formula & space group & case & theory & remark & substitution energy E$_{sub}$ [eV] \\
\hline
rhombohedral BaTiO$_{3}$ & - & Pb replacing Ti, 1/7 substitution & MACE-MPA-0 (machine-learned potential) & - & 7.38 \\
Cu$_{2}$ZnSiSe$_{4}$ & Pmn2$_{1}$, orthorhombic & As replacing Cu, 1/8 substitution & DFT (LDA) & doubtful: it includes the strain energy of another functional's geometry & 2.37 \\
In$_{2}$AlN$_{2}$As & Imm2, orthorhombic & Sn replacing In, 1/10 substitution & DFT-HSE06 & - & 1.18 \\
monoclinic Sr$_{2}$SiO$_{4}$ & - & Ba replacing Sr (8-fold site), 1/8 substitution & PBEsol+D3(BJ) & doubtful: it includes the strain energy of another functional's geometry & 0.51 \\